{"formula": "a shorted capacitor of polar (Pca21) Hf0.5Zr0.5O2 (001) between Pd(110) electrodes", "case": "8 cation planes thick, ordered alloy, fcc Pd strained to fit the film, abrupt single-domain model, polarization counted from cubic fluorite", "xc": "r2SCAN+rVV10", "remark": "not checked against measurements", "average out-of-plane polar cation–anion displacement in the bulk [Å]": 0.29}
{"formula": "a shorted capacitor of wurtzite Al0.86B0.14N (0001) between Nb-ended NbN(111) electrodes", "case": "8 cation planes thick, ordered alloy with zigzag chains of the rarer cation, rock-salt NbN strained to fit the film, single domain", "xc": "r2SCAN+rVV10", "remark": "not checked against measurements", "average out-of-plane polar cation–anion displacement in the bulk [Å]": 0.56}